DFT results

[PW91] orthorhombic TaNbS5 [Amm2] (remark: doubtful: it includes the strain energy of another functional's geometry): enthalpy of formation = -0.6 eV atom⁻¹
[DFT-PBEsol] hexagonal HfSi2 (hafnium disilicide) [P6/mmm]: enthalpy of formation = -0.2 eV atom⁻¹
[DFT-PBE] Pt2GeNi [Pmn21]: enthalpy of formation = -0.2 eV atom⁻¹
[r2SCAN+D3(BJ)] hexagonal HgGaSSe [P-6m2]: enthalpy of formation = -0.3 eV atom⁻¹
[DFT (LDA)] trigonal GaAlNP [P3m1]: enthalpy of formation = -0.7 eV atom⁻¹
[DFT-PBE] Hf2TiC3 [P-3m1]: enthalpy of formation = -0.9 eV atom⁻¹
[DFT-PBE] monoclinic MgCuW2O8 [P2] (remark: doubtful: it includes the strain energy of another functional's geometry): enthalpy of formation = -2.1 eV atom⁻¹
[PET-OMAD-S (machine-learned potential)] rhombohedral Ge3Si3N8 [R3]: enthalpy of formation = -0.6 eV atom⁻¹
[DFT-PBE] γ'-molybdenum monocarbide [P63/mmc] (remark: doubtful: it includes the strain energy of another functional's geometry): enthalpy of formation = -0.1 eV atom⁻¹; vs experimental value: MoC (phase not stated): formation enthalpy = -28.5 kJ/mol (298.15 K)
[DFT-PBE] tetragonal Mn6ZnAlC2 [P4/mmm] (remark: doubtful: it includes the strain energy of another functional's geometry): enthalpy of formation = -0.1 eV atom⁻¹
[PET-MAD-S 1.6 (machine-learned potential)] orthorhombic Pd3Ag3Sn2 [Pmm2]: enthalpy of formation = -0.2 eV atom⁻¹
[vdW-DF-C09] rhombohedral InF3 (indium fluoride) [R-3c], initial space group R-3c: enthalpy of formation = -2.5 eV atom⁻¹; vs experimental value: formation enthalpy = -1189 kJ/mol
[TPSS] CaCu5 [P6/mmm] (remark: doubtful: it includes the strain energy of another functional's geometry): enthalpy of formation = -0.1 eV atom⁻¹
[PW91] rhombohedral SrAl2ZrO6 [R32] (remark: doubtful: it includes the strain energy of another functional's geometry): enthalpy of formation = -3.0 eV atom⁻¹
[DFT-PBEsol] trigonal HfTaVN3 [P3m1]: enthalpy of formation = -1.4 eV atom⁻¹
[r2SCAN+D3(BJ)] SnPbS4 [P3m1]: enthalpy of formation = -0.4 eV atom⁻¹
[DFT-PBE] cubic KLaHfTiO6 [F-43m] (remark: doubtful: it includes the strain energy of another functional's geometry): enthalpy of formation = -3.1 eV atom⁻¹
[MACE-MPA-0+D3(BJ) (machine-learned potential)] monoclinic Y2ScInN4 [P2/m]: enthalpy of formation = -1.4 eV atom⁻¹
[DFT-PBEsol] monoclinic Ga7AlN3As5 [Cm]: enthalpy of formation = -0.2 eV atom⁻¹
[DFT-r2SCAN] orthorhombic Fe2PtNi [Pmmm] (remark: doubtful: it includes the strain energy of another functional's geometry): enthalpy of formation = -0.2 eV atom⁻¹
[r2SCAN+rVV10] monoclinic VPtTe4 [P2/m] (remark: doubtful: it includes the strain energy of another functional's geometry): enthalpy of formation = -0.4 eV atom⁻¹
[DFT-PBE] orthorhombic LuGaSn [Imma]: enthalpy of formation = -0.3 eV atom⁻¹
[DFT-PBEsol] B2NP [P3m1] (remark: doubtful: it includes the strain energy of another functional's geometry): enthalpy of formation = -0.3 eV atom⁻¹
[PET-MAD-S 1.6 (machine-learned potential)] orthorhombic TiMoAl4 [Amm2]: enthalpy of formation = -0.4 eV atom⁻¹